{"formula": "AlCoSi", "sg": "F-43m", "case": "Co-site Ga (Ga_Co), 1 in 8", "xc": "r2SCAN", "substitutional energy [eV]": 0.69}
{"formula": "Ag5Cu3", "sg": "P4mm", "case": "Cd substituting for Cu (site 1 of 3), 1 in 12", "xc": "PBEsol", "substitutional energy [eV]": -0.12}
{"formula": "Pd5In2Ge", "sg": "Pbam", "case": "Si substituting for In, 1 in 8", "xc": "r2SCAN+SOC", "remark": "doubtful: it includes the strain energy of another functional's geometry", "substitutional energy [eV]": 0.15}
{"formula": "Al₆C₃N₂", "sg": "R-3m", "case": "Al-site Ti (Ti_Al) (next to 1 N), 1 in 24", "xc": "vdW-DF-cx", "remark": "doubtful: it includes the strain energy of another functional's geometry", "substitutional energy [eV]": 0.13}
{"formula": "BaCu4As2", "sg": "R-3m", "case": "Sn substituting for As, 1 in 8", "xc": "SevenNet-l3i5 (machine-learned potential)", "substitutional energy [eV]": 0.50}
{"formula": "BaSr2Zn", "sg": "C2/m", "case": "In substituting for Zn, 1 in 8", "xc": "HSE06", "substitutional energy [eV]": -0.72}
{"formula": "RuAl2", "sg": "Fddd", "case": "Na substituting for Al, 1 in 32", "xc": "AM05", "remark": "doubtful: it includes the strain energy of another functional's geometry", "substitutional energy [eV]": 4.03}
{"formula": "AlWO₄", "sg": "Cmmm", "case": "W-site La (La_W), 1 in 4", "xc": "rMS-RPBEl", "remark": "doubtful: it includes the strain energy of another functional's geometry", "substitutional energy [eV]": -3.08}